DFT results

Within r²SCAN+rVV10, Pbca-phase Hf₀.₅Zr₀.₅O₂:V (V on 12.5% of cation sites) with compensating cation vacancies on 3.12% of cation sites (fully relaxed Zr₁₄Hf₁₃V₄O₆₄ supercell, one special quasi-random structure) is found to have an effective coordination number (ECN) of V of 4.0, an average first-shell bond length of V of 1.808 Å, an effective coordination number (ECN) of Hf of 6.7, an average first-shell bond length of Hf of 2.124 Å, an effective coordination number (ECN) of Zr of 6.7 and an average first-shell bond length of Zr of 2.141 Å.
V/N co-doped o-HfO₂ (nonpolar Pbcn, V on 6.25% of cation sites, N on 3.12% of anion sites) (fully relaxed Hf₃₀V₂O₆₂N₂ supercell, one special quasi-random structure) was studied in r²SCAN+rVV10, where its effective coordination number (ECN) of V equals 4.2, its average first-shell bond length of V equals 1.836 Å, its effective coordination number (ECN) of Hf equals 5.8, its average first-shell bond length of Hf equals 2.079 Å, its effective coordination number (ECN) of O equals 2.9 and its average first-shell bond length of O equals 2.069 Å.